Computed values

When the Os_{Ge} defect in argutite (GeO₂) (charge 0, spin 1, about D2h symmetry, nucleus: Ge with 6 O at 1.86 to 1.91 Å, 3.46 Å from the atom with the most spin, mean of 4 alike) is calculated with HSE06, the C_Q(⁷³Ge) is 17.6 MHz, the quadrupole asymmetry parameter is 0.59, the net spin within the atom's Voronoi cell is 0.004 electrons, the atomic s spin population ρ_s (PAW sphere) is 0.002 electrons, the p-orbital spin population in the atom's PAW sphere is 0.002 electrons and the N_d↑ − N_d↓ in the atom's PAW sphere is 0.001 electrons.